First-principles data

monoclinic VZrO$_4$F (C2/m), neutral F vacancy defect, simulation box of 28 atoms | DD-RSH-CAM (remark: doubtful: the k-mesh, or the interpolation on it, may be too coarse) | computed E$_{gap}$ (HOMO-LUMO): 1.009 eV
orthorhombic Ni$_2$RhTa (Amm2), neutral Ni vacancy defect (site 2 of 3), simulation box of 32 atoms | PBEsol | electronic density of states near the Fermi level (within about 0.4 eV): 0.488 states/eV per atom
hexagonal AlNiYb(10$\bar{1}$0) (P$\bar{6}$2m), 5.7 Å thick layer | r2SCAN+rVV10 | E$_{vac}$ − E$_F$: 3.0 eV
triclinic SnWTa$_2$S$_8$ (P1), substitutional N impurity at the S site (site 4 of 8), sublattice concentration 1/16 | HSE06 | electronic density of states near the Fermi level (within about 0.4 eV): 0.231 states/eV per atom
CaPtGa2 (Cmcm), (001) surface, 10.4 Å film | r²SCAN | E$_{vac}$ − E$_F$: 4.1 eV
Mo3Al2C (P4132), W substituting for Mo, 1 in 12 | HSE06 (remark: doubtful: the cell isn't fully relaxed) | electronic density of states near the Fermi level (within about 0.4 eV): 0.453 states/eV per atom
tetragonal IrNb (P4/mmm), substitutional Y impurity at the Nb site, sublattice concentration 1/16 | HSE06 | electronic density of states near the Fermi level (within about 0.4 eV): 0.653 states/eV per atom
monoclinic ZrSi$_2$ (C2/c) | LDA | electronic density of states near the Fermi level (within about 0.4 eV): 0.281 states/eV per atom
trigonal In$_3$Pt$_2$ (P$\bar{3}$m1), substitutional Ge impurity at the Pt site, sublattice concentration 1/12 | r²SCAN (remark: doubtful) | energy of substitution: 2.8 eV
tetragonal Ni$_4$PtSc$_5$ (P4/mmm) | HSE06 | computed VBM–CBM gap: 0.0 eV
monoclinic Mn$_2$SrF$_6$ (C2/m) | HSE06 (remark: not the ground state) | shortest interatomic contact: 2.052 Å
orthorhombic Au$_3$Pd$_4$(001) (Immm), 9.9 Å thick layer | r2SCAN+D3(BJ)-ATM (remark: doubtful: it includes the strain energy of another functional's geometry) | surface energy γ: 1.9 J/m2
tetragonal Sn$_4$Ag(101) (P4/nbm), 6.6 Å thick layer | PET-MAD-S 1.6 (machine-learned potential) | surface energy γ: 0.4 J/m2
orthorhombic ordered InP$_{0.5}$As$_{0.5}$(100) (Pca2$_1$), 10.9 Å thick layer | HSE06 | computed lowest direct bandgap: 1.085 eV
trigonal RuFeSrO$_6$ (P312) | AM05 (remark: doubtful: it includes the strain energy of another functional's geometry) | formation energy referenced to the P$\bar{3}$1m phases of SrRu$_2$O$_6$ and SrFe$_2$O$_6$: 26.11 meV/atom
tetragonal AlZn$_3$Zr$_4$(110) (P4/mmm), 6.5 Å thick layer | r²SCAN | average nearest-neighbor distance ⟨d$_{NN}$⟩: 2.872 Å | separation of the film's two opposite outermost atomic planes: 4.385 Å | shortest interatomic contact: 2.841 Å
tetragonal ordered Cd$_{0.2}$Zn$_{0.8}$Te (I$\bar{4}$), neutral Te vacancy defect (next to 1 Cd and 3 Zn), simulation box of 30 atoms | r²SCAN | mean outward displacement of first-shell atoms from the defect site: -0.127 Å | largest atomic shift in the host crystal: 1.167 Å
tetragonal Li$_2$BF$_5$ (I4$_1$/amd), neutral F vacancy defect (4-fold site), 32 atoms per supercell, pure elements as reference | LDA (remark: doubtful: it includes the strain energy of another functional's geometry) | ΔE$_f$: 7.2 eV
tetragonal BiLaO$_2$Te(100) (I4mm), 4.0 Å thick layer | HSE03 | computed VBM–CBM gap: 2.1 eV
Ruddlesden-Popper TiSr$_2$O$_4$ (I4/mmm), substitutional Fe impurity at the Ti site, sublattice concentration 1/5 | r²SCAN | computed E$_{gap}$ (HOMO-LUMO): 0.770 eV
Ca2Mg9La (C2/m) | r²SCAN | lattice parameter a: 10.66 Å | unit-cell parameter b: 6.157 Å | c lattice constant: 10.58 Å
TaCu (P4/nmm), (110) surface, 7.9 Å film | r2SCAN+SOC | electronic density of states near the Fermi level (within about 0.2 eV): 0.821 states/eV per atom
tetragonal CoLaBN (P4/nmm) | r²SCAN | average volume per atom: 13 Å3/atom
cubic AgBC$_4$N$_4$ (P$\bar{4}$3m) | PBEsol | computed widest band gap in the vicinity of the Fermi level: 4.190 eV | computed E$_{gap}$ (HOMO-LUMO): 4.190 eV
monoclinic Hg$_7$Se$_3$Te$_4$ (Cm), neutral Hg vacancy defect (site 4 of 7), 42 atoms per supercell, pure elements as reference | PBEsol | ΔE$_f$: 1.4 eV
orthorhombic Al$_{12}$WNb$_2$Ti (Cmm2) | r²SCAN | lattice parameter a: 5.397 Å | unit-cell parameter b: 8.485 Å | c lattice constant: 10.79 Å
tetragonal SnBa$_4$P (P4/mmm), neutral P antisite on the Sn site, simulation box of 24 atoms | r²SCAN | mean outward displacement of first-shell atoms from the defect site: -0.116 Å | largest atomic shift in the host crystal: 0.116 Å
monoclinic GeSi$_6$C$_6$Sn (Cm), neutral Si vacancy defect (site 2 of 6), simulation box of 28 atoms | r²SCAN | electronic density of states near the Fermi level (within about 0.4 eV): 0.030 states/eV per atom
tetragonal ordered Mg$_{0.5}$Zn$_{0.5}$Pd (I4/mmm), neutral Mg antisite on the Zn site, simulation box of 32 atoms | r²SCAN | electronic density of states near the Fermi level (within about 0.4 eV): 0.255 states/eV per atom
Rb2TaF2Br4 (C2/m), (110) surface, 17.8 Å film | r2SCAN+D3(BJ)-ATM (remark: doubtful: it includes the strain energy of another functional's geometry) | surface energy γ: 0.1 J/m2
rhombohedral Al$_2$Mo$_4$WTa(11$\bar{2}$0) (R$\bar{3}$m), 8.9 Å thick layer | PBEsol | E$_{vac}$ − E$_F$: 4.7 eV
hexagonal SnV(10$\bar{1}$0) (P6/mmm), 12.5 Å thick layer | HISS | electronic density of states near the Fermi level (within about 0.2 eV): 0.424 states/eV per atom